## wurtzite GaN [P63mc], As on N's site next to B on Ga's site, charge 0, Cs symmetry
DFT-r2SCAN results
average distance between the defect B atom and 3 neighboring N atoms: 1.635 Å
net μ_spin: 0 Bohr magnetons